First-principles data

| formula | symmetry | case | functional | result |
|---|---|---|---|---|
| Al<sub>2</sub>In<sub>2</sub>GeTe<sub>4</sub> | C2, #5 | temperature: 600, carriers: electrons, doping: 19 | r2SCAN | relative contribution of polar optical phonons to electron scattering in the pure crystal at 600 K 81 %; intrinsic electron–polar-phonon scattering rate at 600 K 84.0 per ps; AMSET n-type conductivity at 600 K for n = 10¹⁹ cm⁻³ 47 S/cm; conduction-band deformation potential 2.6 eV; ε<sub>∞</sub> used in AMSET 9.0 |
| ordered AgGaTe<sub>0.5</sub>S<sub>1.5</sub> | C2, #5 | - | AMSET without the carriers' screening of phonons (r²SCAN's bands fitted to HSE06's, with spin-orbit coupling) | relative contribution of polar optical phonons to electron scattering in the pure crystal at 600 K 94 %; n-type power factor anisotropy at 600 K (AMSET, best-axis peak over worst-axis value at the same doping) 1.1; n-type PF_max at 600 K (AMSET, best axis) 5.1 μW/(cm K²); AMSET n-type conductivity at 600 K for n = 10¹⁹ cm⁻³ 149 S/cm; electron drift mobility μ computed using AMSET at a carrier density of 10¹⁹ cm⁻³ and 600 K 93 cm²/(V s) |